First-principles data

- Be$_{2}$STe in I$\bar{4}$2d: Boltzmann equation in r²SCAN fractional contribution of intermode tunnelling to κ$_{ph}$ at T = 300 K from the phonon Boltzmann equation in r2SCAN 0.46 %, lattice thermal conductivity anisotropy ratio κ$_{max}$/κ$_{min}$ at 300 K (BTE, r2SCAN) 1.13, κ$_{lat}$ along the lowest-conductivity axis (T = 300 K, BTE, r²SCAN) 30.74 W m-1 K-1, mean ratio of phonon line width to phonon frequency at 300 K (DFT-BTE, r2SCAN) 0.42 %, isotropic average of the lattice thermal conductivity at 300 K at the r2SCAN level 32.0 W m-1 K-1